Calculated properties

formula  space group  case  functional  remark  result
zinc-blende ZnS  F-43m  vanadium (V, which isn't a vacancy) on Zn's site, in the growth that favours it most, with chemical potentials relative to the elements of -1.59 eV for V and -0.9 eV for Zn  r²SCAN with HSE06 band edges  an unsure finite-size correction; not checked against measurements  formation energy with Fermi level at valence band top (charge +3) -0.23 eV
amorphous ternary oxide containing gallium and zinc in a mole ratio of 5 to 1  -  Ga atom (bonded to 4 O; 3.79 Å from the defect) at an O vacancy (charge 0; the missing O was bonded to 2 Ga and 1 Zn; nearest metals Zn at 1.6 Å, Ga at 1.7 Å, Ga at 1.7 Å, Ga at 3.2 Å and Ga at 3.7 Å)  DFT-r2SCAN  such values missed their lab check; a learned potential made the glass  quadrupole coupling C_Q of ⁷¹Ga 18.2 MHz; field-gradient asymmetry η 0.69
Ir(100) with adsorbed CH₃C(CH₂)OH  -  -  r²SCAN+rVV10//rev-vdW-DF2  the same calculation in rev-vdW-DF2 missed its lab check  adsorption energy (negative if bound) -2.15 eV; formation energy (against CH4(g), H2O(g) and H2(g)) 1.58 eV
w-AlN  -  silicon dopant on an aluminum site next to a nitrogen-site vacancy (Si_Al–V_N), net magnetization 0 μB (q = +2), 1 μB (q = +1)  HISS  the pair isn't bound at some charges; such values missed their lab check  vertical emission energy if radiative (electron capture at charge +2) 1.89 eV; vertical photoionization energy (electron release from charge +1) 3.88 eV; vertical emission energy if radiative (hole capture at charge +1) 2.73 eV; vertical photoionization energy (hole release from charge +2) 4.73 eV
Pt(NH₂)F₅ + NH₃ → Pt(NH₂)₂F₄ + HF (gas-phase protonolysis)  -  -  PBE0-D3(BJ)//ωB97X-D3(BJ)  the same calculation in ωB97M-V missed its lab check on activation energies; strong spin-orbit coupling is left out  activation enthalpy at 298 K (from separated reactants, triplet path) 8.4 kJ/mol
gas-phase ion-pair formation e⁻ + TeMe(NiPr2) → TeMe⁻ + NiPr2⁺ (rearranged) + e⁻  -  -  PBE0-D3(BJ)//ωB97X-D3(BJ)  not checked against measurements  thermochemical threshold energy at 0 K 4.67 eV
fragmentation SiCl₃N(CH₃)₂(a) → N(CH₃)₂(a) + SiCl₃(a) on (210)-oriented HfSi with silicon termination (axis convention b < c < a)  -  -  RPBE//rev-vdW-DF2  not checked against measurements  reaction energy (each species adsorbed separately) -1.24 eV
monoclinic ZrO2  P21/c  Ga on Zr's site next to Nb on Zr's site, charge +1, spin 1/2, about C1 symmetry, nucleus: O with 3 Zr at 2.04 to 2.20 Å, 2.73 Å from the atom with the most spin  r²SCAN on HSE06 geometries  a lower, rearranged state exists; in a test radical the isotropic part was over 25% off the all-electron value  isotropic ¹⁷O hyperfine coupling a -13.4 MHz; axial ¹⁷O hyperfine coupling b (A∥ = a + 2b) -11.4 MHz
hexagonal BN  -  nitrogen-site vacancy (V_N), net magnetization 1 μB (q = 0), 0 μB (q = -1)  DFT-r2SCAN  -  mass-weighted displacement ΔQ between the charge states (0/-1) 1.84 amu^½ Å; largest displacement of an atom between the charge states (0/-1) 0.23 Å
a-InGaZnO (In:Ga:Zn = 1:2:1)  -  Zn atom (bonded to 4 O; 3.46 Å from the defect) at an O vacancy (charge +2; the missing O was bonded to 1 In, 2 Ga and 1 Zn; nearest metals In at 2.2 Å, Ga at 2.3 Å, Ga at 2.3 Å, Zn at 2.4 Å and Ga at 3.2 Å)  HSE06 on r²SCAN geometries  such values missed their lab check; a learned potential made the glass; includes a lasting rearrangement of the glass  quadrupole coupling C_Q of ⁶⁷Zn 25.0 MHz
monoclinic Al₇BN₈  Cm, no. 8  interstitial tantalum atom (Taᵢ), ordered alloy  G₀W₀@r²SCAN + r²SCAN relaxation energies  a lower state may be missing; spin-orbit coupling matters here, and is left out; less sure for a partly filled d or f shell; a charge may not be stable; the carriers may be the host's own; the host's gap may be too narrow; not converged with the cell's size; not checked against measurements  transition level above valence band (-1/-2) 5.47 eV
otherwise unpassivated Si(001)-2×1 surface  -  band of the Si-H stretch of SiH bonded to three Si (one mode per cell) at the reacting site before the step Br* + H* → HBr(g) (at the two atoms of one dimer (Si-Br and Si-H)), A_cell = 2.4 nm²  rev-vdW-DF2  not checked against measurements  infrared intensity (per cell, field normal to the surface) 11 km/mol
Ga₂O₃ in the amorphous state  -  Ga atom (bonded to 4 O; 2.60 Å from the defect) at interstitial H (charge -1; as H on metal; nearest metals Ga at 1.5 Å, Ga at 2.6 Å, Ga at 3.4 Å, Ga at 3.4 Å and Ga at 3.5 Å)  DFT-r2SCAN  such values missed their lab check; a learned potential made the glass; usually not the lowest form at this charge  quadrupole coupling C_Q of ⁷¹Ga -19.7 MHz; field-gradient asymmetry η 0.63
monoclinic Hf₀.₅Zr₀.₅O₂, space group P21/c, doped with sodium (6.25% of cation sites) and containing 4.69% compensating oxygen vacancies  -  relaxed lattice parameters and positions (zero stress), one Hf₁₅Zr₁₅Na₂O₆₁ SQS, no configurational averaging  DFT (LDA)  -  mean static permittivity (at fixed strain) 17.4; lowest principal static permittivity (at fixed strain) 14.8; middle principal static permittivity (at fixed strain) 18.3; highest principal static permittivity (at fixed strain) 19.2
clean Cu(111)  -  band of the skeletal bend at CH bonded to two C and Cu (2 modes per cell) at the reacting site after the step RuCp2 → Ru(C5H5)* + C5H5*, A_cell = 0.9 nm²  DFT-PBEsol  such values missed their lab check in r2SCAN+rVV10; the product may have lower forms  harmonic wavenumber (intensity-weighted mean) 580 cm-1
hexagonal Co  P6₃/mmc, no. 194  bound vacancy–carbon pair, FM, C with 5 Co neighbors, vacancy formation energy included, C chemical potential from diamond  RPBE  not checked against measurements  solution energy (without zero-point energy) 2.29 eV
N₂OSi₂  -  O recoil, sinoite structure, c < b < a, PKA bonded to 2 Si, 200-atom supercell, 0 K, recoil along [-0.18 0.26 1], 61° from the direction to a bonded neighbor, impact parameter 1.3 Å with the N atom 2.5 Å ahead, single trajectory, PKA energy 18.8 eV  DFT-r2SCAN  not checked against measurements  energy stored in the relaxed damage 7.46 eV
wurtzite BeO  P6₃mc, no. 186  interstitial gold atom (Auᵢ)  DFT-r2SCAN  -  distance from the Au atom to its nearest neighbour, O (charge +4) 1.97 Å; distance from the Au atom to its nearest neighbour, O (charge +3) 1.88 Å; distance from the Au atom to its nearest neighbour, O (charge +2) 1.92 Å; distance from the Au atom to its nearest neighbour, O (charge +1) 1.89 Å
exchange reaction WO(CH₃)₃Cl(g) + Al(CH₃)₃(g) → WO(CH₃)₄(g) + Al(CH₃)₂Cl(g)  -  -  PW6B95-D3(BJ)//ωB97X-D3(BJ)  not checked against measurements; the saddle lies below the separated products  activation enthalpy at 298 K (from separated reactants, singlet path) -46.4 kJ/mol
amorphous In-Ga oxide (In:Ga = 2:1)  -  O atom (bonded to 3 In and 1 Ga at 2.08 to 2.22 Å), defect-free, quenched sample 6  LAK on r²SCAN geometries  such values missed their lab check; a learned potential made the glass  quadrupole coupling C_Q of ¹⁷O 1.06 MHz
pristine GaAs (110) facet  -  surface Ga atom (bonded to 3 As, and to S of the adsorbate; 0.4 Å below the adsorbate-free surface's top heavy atom) beside intact adsorbed H2S, adsorbed at an areal density of 0.74/nm²  r²SCAN+rVV10  -  shortest bond length Ga-As 2.44 Å; longest bond length Ga-As 2.45 Å; bond length Ga-S (to the adsorbate) 2.51 Å
W(110) with a half-monolayer (2×1) array of O adatoms in 3-fold hollow positions  -  reaction N2H4 → NHNH2* + H* (dissociative adsorption), lateral cell area of 1.13 nm²  rev-vdW-DF2//r²SCAN+rVV10  not checked against measurements  adsorption energy before reaction (negative if bound) -1.53 eV; reaction energy (from the separated reactants to the product) -1.30 eV; reaction energy (from the separated reactants to the product, at the best site found) -2.64 eV
clean c(4×4)β-reconstructed AlAs(001) surface  -  reaction AsH3(g) → AsH2* + H* (dissociative adsorption) at the two atoms of one dimer (bare As and bare As), the block's centre dimer, cell area 1.28 nm²  r²SCAN+rVV10  its k-points omit Γ, so the gap may be too wide  highest occupied level of the slab (before the step, relative to vacuum) -5.33 eV; lowest unoccupied level of the slab (before the step, relative to vacuum) -4.15 eV
Ge(110)–H (one H per surface Ge) after uptake of 26.5 O per nm²  -  removal of one surface atom as Ge(g), A = 1.36 nm² per surface cell  r²SCAN+rVV10  not checked against measurements; a rebuilt layer, which a real surface needn't reach; an upper bound  removal energy (at the easiest site found, with any ligands taken from the surface) 4.46 eV
dissociation of AlH(CH₃)₂* into AlH(CH₃)* and CH₃* on the Al-terminated RuAl(100) slab precovered by CH₃ at 6.5 per nm²  -  lateral cell area: 1.07 nm²  harmonic transition-state theory on r²SCAN+rVV10//rev-vdW-DF2  the same calculation in rev-vdW-DF2 missed its lab check on clean surfaces' barriers; the layer rearranges into a higher form than its reference, and a lower one may exist  log10 of the forward rate constant in s⁻¹ (200 °C) 1.1; log10 of the forward rate constant in s⁻¹ (300 °C) 3.3; log10 of the forward rate constant in s⁻¹ (400 °C) 4.8; log10 of the backward rate constant in s⁻¹ (300 °C, per site at unit coverages) 9.2; log10 of the reaction probability per collision from the gas (300 °C, if the layer doesn't block it) -3.3
amorphous InGaZnO₄ bearing 6.9 OH groups per square nanometer  -  Sn atom (in C3H10NOSn; bonded to O, C and N, and to 2 O of the surface) of the adsorbed product of the step O-SnMe(NMe2)2* + H2O → O-SnMe(NMe2)(OH)* + HNMe2 (earlier: SnMe(NMe2)3 binds at O-H and loses NMe2 as HNMe2), adsorbed at an areal density of 0.86/nm²  r²SCAN+rVV10  one small patch, and a learned potential made the glass; the surface is metastable, as it has a lower form; the product may have lower forms  bond length Sn-O 2.09 Å; bond length Sn-C 2.13 Å; bond length Sn-N 2.19 Å; bond length Sn-O (to the surface) 2.06 Å; height above the adsorbate-free surface's top heavy atom 0.6 Å
(111)-oriented polar orthorhombic HfO₂ (space group Pca2_1) between short-circuited (0001)-oriented ruthenium electrodes  -  6 cation planes thick, hcp Ru strained to fit the film, abrupt single-domain model, polarization counted from cubic fluorite, with 1 O added for each outermost cation at its top interface, polarized away from the top interface  TASK on r²SCAN+rVV10 geometries  not checked against measurements  out-of-plane electric field in the film (negative if it opposes the polarization) -5.5 MV/cm
(0001) surface of GaN, three quarters of its topmost gallium atoms capped by NH₂ and the remainder by NH₃, after exchanging 8.6 NH₂ per square nanometer for chlorine  -  reaction NH2(surface) + 1/2 Cl2(g) → Cl(surface) + 1/2 N2(g) + H2(g), A = 1.05 nm² per surface cell  rev-vdW-DF2//r²SCAN+rVV10  not checked against measurements; the polar slab has an unscreened field  mean reaction energy (from zero up to this coverage) -0.81 eV
3C-CSi  F4̄3m, no. 216  molybdenum dopant on a silicon site (Mo_Si), 3C polytype, charge 0, spin 1, about Td symmetry, nucleus: Si with 4 C at 1.88 to 1.89 Å, 6.17 Å from the atom with the most spin, mean of 12 alike  DFT-HSE06  -  net spin on the atom (in its Voronoi cell) 0.001 electrons
V_O + 2F defect close to the HfO₂/GaN(0001) interface  -  0.8 Å deep in a-HfO₂ on Ga-face GaN (0001), interface 1  DFT-HSE06  one site in one model; includes a wider rearrangement of the stack; not checked against measurements  binding energy (positive if bound) relative to 2 free F atoms (charge 0 before and after) 10.52 eV; binding energy (positive if bound) relative to 2 free F atoms (Fermi level at the CBM of GaN) 10.52 eV
trigonal CW₂  P3̄1m, no. 162  tantalum dopant on a tungsten site (Ta_W), chemical potentials bounded by the elemental phases or spontaneous vacancy formation, competing compounds not considered  PBEsol on r²SCAN geometries  not checked against measurements  solution energy (W-rich, Ta from bulk Ta) -1.05 eV; solution energy (C-rich, Ta from bulk Ta) -1.15 eV
amorphous In-Zn oxide (In:Zn = 2:1)  -  In atom (bonded to 5 O; to 6 O without the defect; 2.57 Å from the defect) at an O vacancy holding two H (charge +2; as one H on metal and a hydroxyl; the missing O was bonded to 3 In and 1 Zn; nearest metals In at 2.1 Å, In at 2.1 Å, In at 2.6 Å, Zn at 2.9 Å and In at 3.2 Å)  LAK on r²SCAN geometries  such values missed their lab check, which had only other elements; a learned potential made the glass  quadrupole coupling C_Q of ¹¹⁵In 289 MHz